DFT results

| formula | symmetry | system | functional | isomer shift at Sn nuclei (CaSnO3 or SnO2 standard) [mm/s] | Sn Mössbauer ΔE_Q [mm/s] | EFG V_zz (Sn) [×10²¹ V/m²] | asymmetry parameter η of the Sn EFG tensor |
|---|---|---|---|---|---|---|---|
| hexagonal Zr4SnC2S | P-6m2, No. 187 | 119Sn Mössbauer spectroscopy | r²SCAN | 2.09 | 2.64 | -31.9 | 0.00 |
| orthorhombic YbNiSn | Pnma, No. 62 | 119Sn Mössbauer spectroscopy | r²SCAN | 1.72 | -0.83 | 10.0 | 0.04 |
| YAuSn | P63mc | 119Sn Mössbauer spectrum | r²SCAN | 1.69 | -0.72 | 8.65 | 0.00 |
| monoclinic Cs2Bi2SnS6 | C2/m, No. 12 | 119Sn Mössbauer spectroscopy | r²SCAN+rVV10 | 1.06 | 0.18 | -2.15 | 0.28 |
| monoclinic La6Sn2AsTe3 | C2/m, No. 12 | 119Sn Mössbauer spectroscopy | r²SCAN+rVV10 | 1.99 | -0.13 | 1.54 | 0.09 |
| rhombohedral Pb4SnSe5 | R-3m, No. 166 | 119Sn Mössbauer spectroscopy | r²SCAN+rVV10 | 3.78 | -0.02 | 0.29 | 0.00 |
| monoclinic PdSnS4 | P2/m, No. 10 | 119Sn Mössbauer spectroscopy | r²SCAN+rVV10 | 1.23 | 0.39 | -4.35 | 0.70 |
| rhombohedral SrMg2Ag2Sn2 | R-3m, No. 166 | 119Sn Mössbauer spectroscopy | r²SCAN | 1.89 | 0.11 | -1.34 | 0.00 |